Compound & Case & Functional & Remark & Leading-edge position of the O K-edge XAS at σ$_{abs}$ = 0.25 Mb [eV] & E$_{centroid}$ (O K-edge XAS, 528–548 eV) [eV] & O K-edge XAS peak position (1st of 4 peaks) [eV] & Absorption peak position E$_{peak}$ at the O K edge (peak 2 of 4) [eV] & Oxygen K-edge NEXAFS peak position (3rd peak out of 4) [eV] & O K-edge XAS peak position (4th of 4 peaks) [eV] \\
\hline
amorphous InGaZnO4 & O atom (neighbours Ga at 1.94 Å (which has 5 O), In at 2.08 Å (6 O), Zn at 2.12 Å (5 O), In at 2.39 Å (6 O); 2.18 Å from the defect) at an O vacancy (charge +2; the missing O was bonded to 1 In and 3 Zn; nearest metals Zn at 2.0 Å, Zn at 2.1 Å, In at 2.3 Å, Zn at 2.6 Å and In at 3.2 Å), 1 eV broadening, energy scale calibrated to ZnO's measured peak & r²SCAN with half a core hole & such values missed their lab check; a learned potential made the glass & 531.58 & 538.80 & 533.9 & 536.9 & 538.5 & 542.3 \\